According to r2SCAN meta-GGA, orthorhombic Sr3Pd2As3 (Cmcm) has a bulk modulus of 58 GPa.
At the r2SCAN+rVV10 level, monoclinic BaPm2F8 (C2/m) shows a bulk modulus of 85 GPa.
At the r2SCAN meta-GGA level, the (210) surface plane of orthorhombic ThPd (Pnma) shows a surface energy of 1.12 J/m².
According to r2SCAN meta-GGA, the (001) surface plane of monoclinic Mg2PdGa3 (Cm) has a surface energy of 0.77 J/m².
At the r2SCAN meta-GGA level, monoclinic NiOsSb4 (P2_1) shows a shear modulus of 68 GPa and a Young's modulus of 169 GPa.
At the r2SCAN meta-GGA level, cubic Ho3AlN (Pm-3m) shows a volume of 21.0 Å³ per atom.
At the r2SCAN meta-GGA level, the (203) surface plane of orthorhombic Zr2NbC3 (Pnma) shows a surface energy of 1.57 J/m².
At the r2SCAN+rVV10 level, the (001) surface plane of orthorhombic Y2Zr3Ge4 (Pnma) shows a work function of 3.80 eV.
At the r2SCAN+rVV10 level, rhombohedral Sc2(CN2)3 (R-3c) shows a net moment of 0.00 μB per atom.
According to r2SCAN+rVV10, the (210) surface of RhAs (Pnma) has a work function of 5.05 eV.
According to PET-MAD, on structures that it relaxed and DFT didn't, the (11-20) surface of V4Ge2C (P-62m) (remark: on the VGe side of (11−20), with the saddle 1.18 eV below the gas) has a barrier to splitting gaseous H2O by a learned potential, which relaxed the structures of 0.00 eV.
According to r2SCAN meta-GGA, the (110) surface of Ca4Al6O13 (I-43m) (atoms: as cut) (remark: a learned potential puts a cut that couldn't be used 0.45 J/m² lower) has a semilocal ionisation energy of 7.04 eV and a semilocal electron affinity of 2.52 eV.
According to r2SCAN meta-GGA, Mg3N2 (Ia-3) has an electronic permittivity by r2SCAN of 4.87.
At the r2SCAN meta-GGA level, the (011) surface of Nd2Nb3Si4 (Pnma) shows a surface energy of 1.75 J/m².
At the r2SCAN meta-GGA level, the (0001) surface of Ti2VMo2 (R-3m) shows a work function of 3.59 eV.
According to r2SCAN meta-GGA, the (103) surface plane of tetragonal LiCuIn4 (I4/mcm) has a work function of 3.85 eV.